the gas-phase reaction SnMe3Et → SnHMe3 + C2H4 by ωB97M-V//PBE0-D3(BJ) (remark: not checked against measurements) -> single-step barrier height in enthalpy at 298 K 330.6 kJ/mol, G_TS − G_reactants at 298 K and 1 bar, single step 334 kJ/mol, G_TS − G_reactants at 500 K and 1 bar, single step 334 kJ/mol, G_TS − G_reactants at 700 K and 1 bar, single step 335 kJ/mol